Computed values

When a threefold-coordinated Ga atom with one dangling bond and three N neighbours, near the interface between SiO₂ and the polar faces of Al₀.₂₅Ga₀.₇₅N (0.6 Å into the Al0.25Ga0.75N from interface 1, the metal face, (0001), of Al0.25Ga0.75N against SiO2, total charge 0, reaction: among the atoms of Ga• + H2O, a step that breaks Ga-O and O-H and forms Al-O, Ga-H, Ga-O and Ga-O) is calculated with HSE06 (remark: one path at one site in one model; a more direct path may be much lower; an end point may not be fully relaxed; may include a change elsewhere in the stack; the end is hardly a minimum; the climb out of an intermediate well exceeds this barrier; more than one step, with one saddle converged; the products have a lower arrangement; not checked against measurements), the reverse barrier is 0.03 eV.